Mg7Tm (001) (space group Cmcm, #63); RPBE; RPBE molecular adsorption energy of H2 -0.07 eV
Nb7Ba8O24 (0001) (space group P3m1, #156); RPBE; RPBE molecular adsorption energy of H2 -0.08 eV
Co3FeB4 (012) (space group Pm, #6); RPBE; RPBE molecular adsorption energy of H2 -0.18 eV
Mn5Ge3 (0001) (space group P6_3/mcm, #193); RPBE; RPBE molecular adsorption energy of H2 -0.27 eV
Ga3Ta (112) (space group I4/mmm, #139); RPBE; RPBE molecular adsorption energy of H2 -0.57 eV
CoCu3Al6 (space group P3m1), (11-20) surface; RPBE; RPBE molecular adsorption energy of H2 -0.32 eV
Au12Pd5Ca2 (10-11) (space group R-3m, #166); RPBE; RPBE molecular adsorption energy of H2 -0.20 eV
alpha-ditantalum carbide (0001) (space group P-3m1, #164); RPBE; RPBE molecular adsorption energy of H2 -0.40 eV